Computed values

Task: estimate the HSE06 result for substitutional C on the N site (next to 3 Nb and 3 Ta) in TaNbVN<sub>3</sub> in P3m1, trigonal (8.33% C).
Answer: average DOS within approximately ±0.4 eV of the Fermi level 0.203 states/eV per atom

Task: estimate the HSE06 result for Si11C in P3m1.
Answer: average DOS within approximately ±0.4 eV of the Fermi level 0.029 states/eV per atom

Task: estimate the LDA result for the (100) surface of CoTe2 in C2/m (9.6 Å film).
Answer: γ<sub>surf</sub> 0.7 J m⁻²

Q: What does TASK give for MgHfTiO<sub>5</sub> in Cmc2<sub>1</sub>, orthorhombic?
A: The median ħω of optical transitions is 9.065 eV.

Task: estimate the PBEsol result for selenium at the bismuth position (4-fold site) in IrBi3O7 in Cmcm (1-in-12 replacement) (remark: doubtful: the cell's symmetry or starting geometry may have kept it from a lower structure).
Answer: substitution energy E<sub>sub</sub> 2.7 eV

Task: estimate the LDA result for the (110) surface of Hf2RuRh in P4/mmm (6.8 Å film).
Answer: work function 4.5 eV

Task: estimate the PBEsol result for the Sc<sub>5</sub>CoNi<sub>4</sub> (110) surface in P4/mmm, tetragonal (8.8 Å film).
Answer: net magnetization 0.0 Bohr magnetons per atom

Task: estimate the vdW-DF-cx result for substitutional Zn on the Cu site in Cu<sub>2</sub>HgGeS<sub>2</sub>Te<sub>2</sub> in Fmm2, orthorhombic (1 in 8) (remark: doubtful: it includes the strain energy of another functional's geometry).
Answer: substitution energy E<sub>sub</sub> -0.3 eV